* GdPd3 (Pm-3m): RPBE spin moment of gadolinium 6.95 μ_B